Formula, Space group, Case, Functional, Remark, Result, observed
Au2La2Mg2Si3Ge, C2, -, r2SCAN, -, lowest q = 0 optical phonon frequency ν_opt (minus sign if imaginary) 62.45 cm⁻¹, -
AlCdAgTe3, Cm, -, TM, doubtful: it includes the strain energy of another functional's geometry, ΔEf -0.24 eV atom⁻¹, -
GaInTe2, I4/mcm, uniaxially strained by -1.5% along [100], HSE06, -, cell volume per atom 30.4 Å^3/atom, -
AlRhMoNb, P4mm, -, LDA, -, electronic DOS in a window of about ±0.2 eV centered on the Fermi energy 0.851 states/eV per atom; mean Fermi velocity ⟨vF⟩ 2.906 10⁵ m/s, -
Hf3PtS3Se5, P3m1, -1% biaxial strain in the (0001) plane, r²SCAN+rVV10, without LO-TO splitting, highest Γ-point phonon frequency 327 cm⁻¹, -
SiGe3O8, P2/m, -, PBEsol, without LO-TO splitting, highest Γ-point phonon frequency 861 cm⁻¹, -
TaNbN, P4/nmm, -, PBEsol+DMFT, -, long-time d-shell moment in the paramagnet (maximum over sites) 0.090 μB; maximum instantaneous local moment of a d shell 1.699 μB; quasiparticle mass enhancement factor m*/mb 1.060, -
2H-tin(IV) sulfide, -, [0001]–[11-20] shear strain: +1.5%, r²SCAN+D3(BJ), -, theoretical E_gap 1.75 eV, SnS2 (P-3m1): band gap = 2.2 eV (n-type)